Formula, Symmetry, Case, Method, Remark, Result
atomic Si adsorbed on Si-terminated CoSi2(111) precovered with 16.1 Si per nm², -, 1.49 nm² cell, RPBE//rev-vdW-DF2, the same calculation in rev-vdW-DF2 missed its lab check on clean surfaces; the clean surface's cell may differ in width, change in adsorption energy from the clean surface (positive if weaker) 0.58 eV
amorphous silicon oxyfluoride (SiOF) whose F atomic fraction is 7% (represented by Si36F8O68), -, "one Cl2 molecule, in a ring of 11 Si and 11 O atoms at the bottleneck of a single cell, with a closest contact of 2.76 Å (Cl–F), centered 1.98 Å from the nearest atom in the unperturbed amorphous structure", transition-state theory on r²SCAN+rVV10, not checked against measurements; the glass is a bond-switching model; uncertain by an order of magnitude or more; a real film may be far more permeable, "log10 of the permeability in mol/(m s Pa) (that cell's, dilute gas, 200 °C) -27.8; log10 of the permeability in mol/(m s Pa) (that cell's, dilute gas, 400 °C) -24.2; log10 of the permeability in mol/(m s Pa) (that cell's, dilute gas, 900 °C) -20.4"
pair of neutral C and F atoms in vacuum, -, "sign convention: + for a positive F end, state: lowest found", scalar-relativistic r²SCAN, -, dipole moment (0.6 Å apart) -3.61 D; dipole moment (0.7 Å apart) 3.53 D; dipole moment (0.8 Å apart) 3.68 D; dipole moment (0.9 Å apart) 3.03 D; dipole moment (1 Å apart) 2.39 D; dipole moment (1.1 Å apart) 1.83 D
reaction Ru(chd)(CO)3* → Ru(CO)3* + chd* on Ru(0001) precovered with 7.5 NH per nm², -, "1.59 nm² cell, chd: 1,3-cyclohexadiene", harmonic transition-state theory on RPBE//rev-vdW-DF2, "only an estimate, as no saddle converged; may be too fast, as any rise to the separated fragments isn't counted; the reactant is unbound in this method, so this means little", log10 of the forward rate constant in s⁻¹ (200 °C) 4.8; log10 of the forward rate constant in s⁻¹ (300 °C) 6.7; log10 of the forward rate constant in s⁻¹ (400 °C) 8.0
bare m-HfO2(001) surface, -, "Cl atom (bonded to 2 Hf of the surface) of reacted SiMe3Cl (split into C3H9Si (on O) and Cl (on Hf)), adsorbed at a surface density of 0.95 × 10¹⁴ per cm²", r²SCAN ΔSCF on r²SCAN+rVV10 geometries, "not checked against measurements; the surface is metastable, as it has a lower form; other products may be lower", core-level Cl 2p3/2 binding-energy shift (relative to Cl bonded to Si in gaseous SiMe3Cl) -0.98 eV; initial-state part of the Cl 2p3/2 shift (relative to Cl bonded to Si in gaseous SiMe3Cl) 0.59 eV; final-state (screening) part of the Cl 2p3/2 shift (relative to Cl bonded to Si in gaseous SiMe3Cl) -1.57 eV
a-InGaZnO (In:Ga:Zn = 2:1:3), -, "Zn atom (neighbours O at 1.92, 1.99 and 2.00 Å; nearest metal Zn at 2.80 Å; 3.41 Å from the defect) at an O vacancy (charge +2; the missing O was bonded to 2 In, 1 Ga and 1 Zn; nearest metals In at 2.2 Å, Ga at 2.3 Å, In at 2.3 Å, Zn at 2.9 Å and Zn at 3.4 Å)", HSE06 on r²SCAN geometries, such values missed their lab check; a learned potential made the glass; includes a lasting rearrangement of the glass, quadrupole coupling C_Q of ⁶⁷Zn 33.9 MHz; field-gradient asymmetry η 0.26
single gas-phase pair of neutral Zr atoms, -, "spin-polarized (unrestricted), lowest state found", scalar-relativistic r²SCAN, -, expectation value of S² (0.3 Å apart) 1.00; expectation value of S² (0.4 Å apart) 2.00; expectation value of S² (0.45 Å apart) 0.00; expectation value of S² (0.5 Å apart) 0.00; expectation value of S² (0.6 Å apart) 0.00; expectation value of S² (0.7 Å apart) 0.00
gas-phase dissociative electron attachment e⁻ + Zr(NH2)(NMe2) → Zr(NH2)⁻ + NMe2, -, -, B2GP-PLYP-D3(BJ)//ωB97X-D3(BJ), not checked against measurements; a ground state's spin is unsure; spin-contaminated, thermochemical threshold energy at 0 K 3.47 eV
CH2N* → CH2* + N* on Al/Co-terminated CoAl(110), -, -, optB88-vdW//rev-vdW-DF2, not checked against measurements, reaction energy (each species adsorbed separately) 0.41 eV
tetragonal (P42/nmc) HfO2 doped with W on 6.25% of the cation sites and charge-compensating vacancies on 3.12% of the cation sites, -, "relaxed lattice parameters and positions (zero stress), one Hf29W2O64 SQS, no configurational averaging", r²SCAN+rVV10, "the tetragonal cell is distorted, and is tetragonal only on average; the cell is held, and may deform if free", effective polar phonon frequency 242 cm-1
alpha-quartz SiO2, P3221, "C on O's site next to Ga on Si's site, charge 0, spin 1/2, about C1 symmetry, nucleus: O with 2 Si at 1.61 Å, 2.8 Å from the atom with the most spin", r²SCAN on HSE06 geometries, in a test radical the isotropic part was over 25% off the all-electron value, isotropic ¹⁷O hyperfine coupling a -4.94 MHz; axial ¹⁷O hyperfine coupling b (A∥ = a + 2b) -2.87 MHz
Al(CH3)3F(a) → Al(CH3)2F(a) + CH3(a) at the Al-terminated Al3Ti(110) surface, -, -, r²SCAN+rVV10//rev-vdW-DF2, the same calculation in rev-vdW-DF2 missed its lab check, activation barrier from the adsorbed reactant 0.26 eV